Computed values

HfO2(-111) (monoclinic, fluorinated, F coverage 18.3 nm⁻²), surface Hf atom (bonded to 4 O and 4 F; 2.4 Å below the adsorbate-free surface's top heavy atom; one of 3 alike) beside intact adsorbed Sn(NMe2)4, coverage 0.76 per nm² | PBEsol ΔSCF on r2SCAN+rVV10 geometries (remark: its lab check passed, but had no case like this; the surface is metastable, as it has a lower form; its calibration, in a metal, may not carry over; a bond of the surface opens; less sure for a transition metal in a compound) | core-level Hf 4f7/2 binding energy (from the vacuum level of the adsorbate-free surface, calibrated to one measured line) 24.06 eV